Calculated properties

MgBeTe2 (P3m1) by r2SCAN+rVV10 -> theoretical bandgap 0.0 eV
TlInO3 (R-3) by hybrid DFT (HSE06) -> theoretical bandgap 1.2 eV
cubic Fe9Rh4Pd3 (Pm-3m, #221) by DFT (r2SCAN) -> theoretical bandgap 0.0 eV
W4CrFePtCu (P4/nmm) by DFT (r2SCAN) -> theoretical bandgap 0.0 eV
rhombohedral ZnBeSiO4 (R3, #146) by hybrid DFT (HSE06) -> theoretical bandgap 6.1 eV
Sn2SiO6 (P21) by r2SCAN+rVV10 -> theoretical bandgap 2.0 eV
NaFeCr4S8 (Cm) by hybrid DFT (HSE06) -> theoretical bandgap 1.0 eV
Ag2MgHfO4 (Pnnm) by hybrid DFT (HSE06) -> theoretical bandgap 3.2 eV
trigonal InZrSbO6 (P321, #150) by r2SCAN+rVV10 -> theoretical bandgap 3.6 eV
monoclinic Sr2YAlO5 (P21/c, #14) by DFT (r2SCAN) -> theoretical bandgap 5.3 eV
orthorhombic KCu2F6 (Ima2, #46) by hybrid DFT (HSE06) -> theoretical bandgap 0.0 eV
trigonal Na2Mg6(CO3)7 (P-3c1, #165) by hybrid DFT (HSE06) -> theoretical bandgap 6.8 eV
CuMgCdInSe4 (Pc) by DD-r2SCANH with spin-orbit coupling -> theoretical bandgap 1.7 eV
hexagonal Cs3W2Br9 (P63/mmc, #194) by HSEsol -> theoretical bandgap 1.9 eV
triclinic Ac2NI3 (P-1, #2) by hybrid DFT (HSE06) -> theoretical bandgap 3.9 eV
LaYCo2Ru2 (P-4m2) by DFT-PBEsol -> theoretical bandgap 0.0 eV
TiVN2 (C2/c) by DFT (r2SCAN) -> theoretical bandgap 0.0 eV
orthorhombic Al3BC3 (Pnma, #62) by hybrid DFT (HSE06) -> theoretical bandgap 2.5 eV
Zn3HfO5 (P63/mmc) by DFT (r2SCAN) -> theoretical bandgap 1.4 eV
BaRu2O6 (P-31m) by DFT (r2SCAN) -> theoretical bandgap 0.9 eV
YSe2F (P4/nbm) by r2SCAN+rVV10 -> theoretical bandgap 0.8 eV
ramsdellite MnO2 by hybrid DFT (HSE06) -> theoretical bandgap 3.1 eV [experimental value: MnO2 (β): band gap 0.26 eV (thermal gap from intrinsic conduction, intrinsic conductivity vs temperature)]
Ba3Mn2As2Te2 (R-3m) by hybrid DFT (HSE06) -> theoretical bandgap 1.4 eV
monoclinic Ta3Mo3C (Cm, #8) by DFT (r2SCAN) -> theoretical bandgap 0.0 eV
monoclinic RbAgSnBi2 (P2, #3) by DFT (r2SCAN) -> theoretical bandgap 0.0 eV
triclinic Ni2Sc2O5 (P-1, #2) by r2SCAN+U -> theoretical bandgap 3.6 eV
tetragonal Zr3Cu5 (P4/mmm, #123) by DFT (r2SCAN) -> theoretical bandgap 0.0 eV
triclinic Al6ON3 (P1, #1) by DFT (r2SCAN) -> theoretical bandgap 0.0 eV
triclinic NaAgSn2F10·2H2O (P1, #1) by hybrid DFT (HSE06) -> theoretical bandgap 4.0 eV
Be4CN4 (P-43m) by hybrid DFT (HSE06) -> theoretical bandgap 3.9 eV
rhombohedral BaBiMgOsO6 (R3, #146) by hybrid DFT (HSE06) -> theoretical bandgap 2.1 eV
triclinic LiFeCr4S8 (P-1, #2) by hybrid DFT (HSE06) -> theoretical bandgap 0.7 eV